Simulation summary

optB88-vdW predicts that Na substituting for Hf (site 3 of 3) in Hf5Ti2C7 (space group P-1) (1 in 10) has an electronic DOS in a window of about ±0.4 eV centered on the Fermi energy of 0.274 states/eV per atom. r2SCAN gives a neutral C vacancy (site 4 of 4) in Sn2Si5C4Ge3 (space group P1) (28-atom cell) an electronic DOS in a window of about ±0.4 eV centered on the Fermi energy of 0.183 states/eV per atom. PBEsol predicts that O-site N (4-fold site) in lanthanum nickel oxide (La2Ni2O5) (space group C2/c) (1 in 20) (remark: doubtful: the moment doesn't fit the electron count, so bands are partly filled on this k-mesh) has an electronic DOS in a window of about ±0.4 eV centered on the Fermi energy of 0.301 states/eV per atom, a spin polarization near the Fermi level of -37.40 %, a net μ_spin per cell of 5.506 Bohr magnetons and a highest spin moment of any atom of 0.974 Bohr magnetons. r2SCAN+rVV10 gives Ni-site Ga in awaruite (Ni3Fe) (1 in 24) an electronic DOS in a window of about ±0.4 eV centered on the Fermi energy of 0.641 states/eV per atom, a spin polarization near the Fermi level of -56.07 %, a net μ_spin per cell of 40.8 Bohr magnetons and a highest spin moment of any atom of 3.190 Bohr magnetons. MS0 predicts that Ba-site K in BaSr3Pd intermetallic (space group Pm-3m) (1 in 8) has an electronic DOS in a window of about ±0.4 eV centered on the Fermi energy of 0.815 states/eV per atom. r2SCAN predicts that Ti-site Ta in TiNi2Al3 intermetallic (space group P4/mmm) (1 in 4) has an electronic DOS in a window of about ±0.4 eV centered on the Fermi energy of 0.480 states/eV per atom. r2SCAN+SOC predicts that neutral Hf on the Nb site in hafnium tantalum niobium carbide (HfTa4Nb2C7) (space group P-1) (28-atom cell) has an electronic DOS in a window of about ±0.4 eV centered on the Fermi energy of 0.278 states/eV per atom. r2SCAN-L predicts that Ti-site Ge in 1T-titanium ditelluride (25% Ge) has an electronic DOS in a window of about ±0.4 eV centered on the Fermi energy of 0.517 states/eV per atom.